Calculated properties

Al4Se3S in P3m1, No. 156 | PBE+D3 | electron effective mass: 0.49 m_0